1. V2AlC (P63/mmc), Cd on C's site: PBEsol on r²SCAN geometries (remark: not checked against measurements) solution energy of Cd relative to bulk Cd and diamond 8.79 eV
2. wurtzite gallium nitride, Mg atom occupying a Ga lattice site paired with a P atom occupying a N lattice site, charge 0, spin 1/2, about C3v symmetry, nucleus: Ga with 4 N at 1.91 to 1.96 Å, 3.74 Å from the atom with the most spin, mean of 6 alike: r²SCAN on HSE06 geometries ⁶⁹Ga nuclear quadrupole coupling eQV_zz/h -10.8 MHz, spin density integrated over the atom's Voronoi cell -0.001 electrons
3. zinc-blende cadmium telluride (F-43m), Be atom occupying a Cd lattice site: HSE06 only stable charge state q 0.00 e
4. antipolar orthorhombic (Pbca) Hf0.5Zr0.5O2 with N on 3.12% of the anion sites and F on 3.12% of the anion sites, zero external stress, random alloy modelled by one Hf16Zr16O60N2F2 SQS: HSE06 on r²SCAN+rVV10 geometries (remark: not checked against measurements) energy of the highest filled state with respect to the polar Pca2_1 phase's, with the anions as the alignment reference 0.09 eV, conduction band minimum relative to that of the polar Pca21 phase (aligned at the anions) -0.12 eV